Simulation summary

Task: estimate the DFT (r2SCAN) result for Y8BSe4S3 (R-3m).
Answer: minimum Y–B interatomic distance 2.59 angstrom, minimum Y–S interatomic distance 2.74 angstrom and minimum Y–Se interatomic distance 2.89 angstrom

Task: estimate the DFT (r2SCAN) result for monoclinic CuFePt₃ (C2/c, no. 15).
Answer: minimum Fe–Pt interatomic distance 2.63 angstrom and minimum Pt–Cu interatomic distance 2.64 angstrom

Task: estimate the DFT (r2SCAN) result for Lu8Te (P-62m).
Answer: minimum Lu–Te interatomic distance 3.09 angstrom and Lu–Lu nearest-neighbor distance 3.26 angstrom

Q: What does DFT (r2SCAN) give for trigonal NbP₂Ti (P-3m1, no. 164)?
A: The minimum Ti–P interatomic distance is 2.51 angstrom and the minimum Nb–P interatomic distance is 2.55 angstrom.

Task: estimate the DFT (r2SCAN) result for Na2Sc2Sb2O (I4/mmm).
Answer: minimum Sc–O interatomic distance 2.20 angstrom, minimum Na–O interatomic distance 2.89 angstrom and minimum Sc–Sb interatomic distance 3.00 angstrom

Task: estimate the DFT (r2SCAN) result for cubic BiCu₇O₁₂ (Im-3, no. 204).
Answer: minimum Cu–O interatomic distance 1.85 angstrom and minimum Bi–O interatomic distance 2.59 angstrom

Task: estimate the DFT (r2SCAN) result for AgMgVO4 (I-4).
Answer: minimum V–O interatomic distance 1.71 angstrom, minimum Mg–O interatomic distance 1.95 angstrom and minimum Ag–O interatomic distance 2.35 angstrom

Task: estimate the DFT (r2SCAN) result for PbTi4S8 (R-3m).
Answer: minimum Ti–S interatomic distance 2.43 angstrom and minimum Pb–S interatomic distance 2.90 angstrom

Q: What does r2SCAN+rVV10 give for LaMgAuTe3 (P21/m)?
A: The minimum Au–Te interatomic distance is 2.77 angstrom, the minimum Mg–Te interatomic distance is 2.91 angstrom and the minimum La–Te interatomic distance is 3.23 angstrom.

Task: estimate the r2SCAN+U+rVV10 result for monoclinic Mn₂NiO₆ (C2/m, no. 12).
Answer: minimum Ni–O interatomic distance 1.87 angstrom and minimum Mn–O interatomic distance 1.90 angstrom

Task: estimate the DFT (r2SCAN) result for tetragonal AlHfPd₅ (P4/mmm, no. 123).
Answer: minimum Pd–Al interatomic distance 2.50 angstrom, minimum Hf–Pd interatomic distance 2.81 angstrom and Pd–Pd nearest-neighbor distance 2.81 angstrom

Q: What does r2SCAN+rVV10 give for monoclinic C₈H₁₀N₄NiO₆ (P2₁/c, no. 14)?
A: The minimum O–H interatomic distance is 0.99 angstrom, the minimum N–H interatomic distance is 1.02 angstrom, the minimum C–H interatomic distance is 1.08 angstrom, the minimum C–O interatomic distance is 1.25 angstrom, the N–N nearest-neighbor distance is 1.33 angstrom and the minimum C–N interatomic distance is 1.34 angstrom.

Task: estimate the DFT (r2SCAN) result for Np2S3 (Pnma).
Answer: minimum Np–S interatomic distance 2.83 angstrom

Q: What does r2SCAN+rVV10 give for monoclinic C₅HBrClN₃S (P2₁/c, no. 14)?
A: The minimum C–H interatomic distance is 1.08 angstrom, the minimum C–N interatomic distance is 1.30 angstrom, the C–C nearest-neighbor distance is 1.37 angstrom, the minimum N–S interatomic distance is 1.61 angstrom, the minimum C–Cl interatomic distance is 1.73 angstrom and the minimum C–Br interatomic distance is 1.88 angstrom.

Task: estimate the r2SCAN+rVV10 result for trigonal BaCeS₆U (P-31c, no. 163).
Answer: minimum U–S interatomic distance 2.54 angstrom, minimum Ce–S interatomic distance 2.71 angstrom and minimum Ba–S interatomic distance 3.16 angstrom

Task: estimate the DFT (r2SCAN) result for hexagonal Ge₂Hf₃SiTi₃ (P-62m, no. 189).
Answer: minimum Ti–Si interatomic distance 2.52 angstrom, minimum Ti–Ge interatomic distance 2.70 angstrom and minimum Hf–Si interatomic distance 2.82 angstrom